Simulation summary

| compound | system | theory | remark | result |
|---|---|---|---|---|
| amorphous mixed oxide of indium, gallium and zinc in the atomic proportions 1:3:2 | Ga atom (bonded to 5 O; 2.57 Å from the defect) at interstitial H (charge -1; as H on metal; nearest metals Zn at 1.9 Å, In at 1.9 Å, Ga at 2.6 Å, In at 2.8 Å and Zn at 2.8 Å) | HSE06 on r2SCAN geometries | such values missed their lab check; a learned potential made the glass; usually not the lowest form at this charge; includes a lasting rearrangement of the glass | C_Q (e²qQ/h) of ⁷¹Ga -14.3 MHz |
| low-density non-crystalline InGaZnO₄ (mass density 5.53 g/cm³) | Ga atom (bonded to 4 O; 3.76 Å from the defect) at an O vacancy holding one H (charge +1; as H on metal; the missing O was bonded to 2 In and 1 Zn; nearest metals In at 2.1 Å, In at 2.1 Å, Zn at 2.7 Å, Zn at 3.6 Å and Zn at 3.6 Å) | HSE06 on r2SCAN geometries | such values missed their lab check; a learned potential made the glass | C_Q (e²qQ/h) of ⁷¹Ga 20.1 MHz |
| amorphous mixed oxide of indium, gallium and zinc in the atomic proportions 3:1:2 | Ga atom (bonded to 4 O; 2.97 Å from the defect) at interstitial H (charge +1; as a hydroxyl; nearest metals Zn at 2.4 Å, In at 2.5 Å, In at 2.7 Å, Ga at 3.0 Å and In at 3.0 Å) | HSE06 on r2SCAN geometries | such values missed their lab check; a learned potential made the glass | C_Q (e²qQ/h) of ⁷¹Ga -8.8 MHz |
| amorphous mixed oxide of indium, gallium and zinc in the atomic proportions 3:1:1 | Ga atom (bonded to 4 O at 1.80 to 1.90 Å), pristine, quenched model 3 | HSE06 on r2SCAN geometries | such values missed their lab check; a learned potential made the glass | C_Q (e²qQ/h) of ⁷¹Ga -16.3 MHz |
| amorphous mixed oxide of indium, gallium and zinc in the atomic proportions 1:3:6 | Ga atom (bonded to 4 O; 3.85 Å from the defect) at an O vacancy holding two H (charge +2; as one H on metal and a hydroxyl; the missing O was bonded to 1 Ga and 3 Zn; nearest metals Ga at 1.8 Å, Zn at 2.1 Å, Zn at 2.3 Å, Zn at 2.8 Å and Zn at 3.3 Å) | HSE06 on r2SCAN geometries | such values missed their lab check; a learned potential made the glass; the structure isn't a minimum in HSE06 | C_Q (e²qQ/h) of ⁷¹Ga 17.5 MHz |
| am-Ga₂O₃ | Ga atom (with a share of the trapped electrons; neighbours O at 1.90, 1.91 and 1.92 Å; nearest metal Ga at 2.41 Å; 1.71 Å from the defect) at an O vacancy holding one H (charge -1; as H on metal; the missing O was bonded to 3 Ga; nearest metals Ga at 1.7 Å, Ga at 1.9 Å, Ga at 2.3 Å, Ga at 3.4 Å and Ga at 3.6 Å) | LAK on r2SCAN geometries | such values missed their lab check; a learned potential made the glass; metals trap two of the electrons, and in HSE06 such forms are almost never as stable as charge +1; the sign means little, as η is near 1 | C_Q (e²qQ/h) of ⁷¹Ga 16.9 MHz; EFG asymmetry parameter η 0.98 |
| amorphous mixed oxide of indium, gallium and zinc in the atomic proportions 1:2:1 | Ga atom (bonded to 5 O; 2.62 Å from the defect) at interstitial H (charge -1; as a hydroxyl; nearest metals Ga at 2.5 Å, Ga at 2.6 Å, Ga at 2.6 Å, Ga at 2.6 Å and In at 2.6 Å) | r2SCAN | such values missed their lab check; a learned potential made the glass; metals trap two of the electrons, and in HSE06 such forms are almost never as stable as charge +1 | C_Q (e²qQ/h) of ⁷¹Ga 19.3 MHz; EFG asymmetry parameter η 0.12 |
| amorphous gallium-zinc oxide (2:1 Ga:Zn) | Ga atom (bonded to 4 O; 3.78 Å from the defect) at an O vacancy (charge +2; the missing O was bonded to 3 Ga; nearest metals Ga at 2.0 Å, Ga at 2.2 Å, Ga at 2.4 Å, Zn at 3.1 Å and Ga at 3.1 Å) | LAK on r2SCAN geometries | such values missed their lab check; a learned potential made the glass | C_Q (e²qQ/h) of ⁷¹Ga -19.7 MHz |